r2SCAN+rVV10 gives tetragonal Ce₂AsTe₃ [P-4m2, No. 115] an ωp of 3.22 eV, a Fermi-surface rms average of vF of 5.87 ×10⁵ m/s, a ρ0 × λ of 33.4 ×10⁻¹⁶ Ω m², a minimum plasma frequency of 0.38 eV, a highest plasma frequency ωp in any direction of 3.94 eV and a ρ0λ along the best axis of 22.6 ×10⁻¹⁶ Ω m².
r2SCAN+rVV10 gives orthorhombic In₃Sn₂Bi₂ [Immm, No. 71] (remark: elastically unstable) a mass per unit volume of 8.35 g cm⁻³.